Simulation summary

1. zinc-blende CdS (F4̄3m), Br dopant on a S site: a hydrogen-like model (on r²SCAN's band mass) (remark: a hydrogen-like estimate) ionisation energy of the defect's deepest level with respect to the nearer band edge (HSE06) 0.03 eV, bromine donor binding energy below the conduction band edge with the HSE06 hybrid functional 0.03 eV
2. AcNaOTe (P4/nmm): r²SCAN+rVV10 crystallographic density Dx 6.46 g/cm3, energy above the convex hull of competing phases 52 meV per atom, E_coh 5.02 eV atom⁻¹